LDA run on Mg₂Cd₂ZnTe₅ (No. 8), Sb_Te (site 1 of 5), 1 out of 15 (remark: doubtful: it includes the strain energy of another functional's geometry) finished: substitution energy = 2.10 eV
r2SCAN run on In₅Ga₂AlN₈ (No. 156), Cd_In (site 1 of 5), 1 out of 20 finished: unit-cell parameter a = 3.389 Å, lattice parameter c = 22.30 Å, ⟨d_NN⟩ (dopant site, 4-fold coordination) = 2.202 Å, change in average atomic volume = -0.004 %
PET-OMat-S+D3(BJ) (machine-learned potential) run on HfZrPd₂Ge₂ (No. 31) finished: bulk modulus B = 162 GPa
PET-OMat-S (machine-learned potential) run on (100) Ta₆VFe surface (No. 139), 8.9-Å-thick slab finished: E_surf = 2.27 J/m2
HSE06 run on (11-20) Pb₂STe surface (No. 160), 10.6-Å-thick slab finished: electron affinity = 3.18 eV
rVV10 run on ZrSnS₄ (No. 26), isolated sheet, 1L finished: IP = 6.72 eV
r2SCAN run on Hf₅ZrO₂ (No. 5) finished: density of states within about 0.4 eV of the Fermi energy = 0.522 states/eV per atom, alloy formation enthalpy from the P6322 parent compounds Zr₃O and Hf₃O = 0.853 meV per atom
optB88-vdW run on V2In (I4/mmm) finished: density of states within about 0.2 eV of the Fermi energy = 0.722 states/eV per atom, mean Fermi speed = 3.405 10⁵ m/s
r2SCAN run on Y₂FeC₂ (No. 12), neutral V_C (next to 2 Fe), supercell size: 30 atoms (remark: doubtful) finished: density of states within about 0.4 eV of the Fermi energy = 0.498 states/eV per atom, DOS spin polarization near E_F = -20.83 %, total magnetization of the cell = 10.94 Bohr magnetons
r2SCAN+D3(BJ)-ATM run on In₂Ga₃Al₂Sb₇ (No. 44), neutral Al_Sb (site 5 of 7), supercell size: 28 atoms (remark: doubtful) finished: theoretical width of the largest electronic gap close to E_F = 0.422 eV
MACE-MPA-0 (machine-learned potential) run on Zn₂SnSiN₄ (No. 31) finished: lowest q = 0 optical phonon frequency ν_opt (minus sign if imaginary) = 112.4 cm^-1
HSE06 run on Ba2Au5Ag5 (Pmmm), Cs substituting for Ba (next to 12 Ag and 6 Au), 1 in 4 (remark: doubtful: it includes the strain energy of another functional's geometry) finished: substitution energy = 1.83 eV
HSE06 run on (10-10) HfOsAs surface (No. 189), 22.5-Å-thick slab (remark: doubtful: the cells may differ in a second way, such as a distortion that only some of them made, so their differences needn't come from the stated change) finished: density of states within about 0.2 eV of the Fermi energy = 0.430 states/eV per atom
PBEsol run on (11-20) Ca₂BiSb surface (No. 160), 7.3-Å-thick slab finished: E_surf = 0.71 J/m2
r2SCAN run on (001) YCuS₂ surface (No. 19), 18.5-Å-thick slab finished: electron affinity = 4.26 eV
optPBE-vdW run on Cd2Zn3S4Se (Imm2), (100) surface, 7.9 Å film finished: electron affinity = 4.24 eV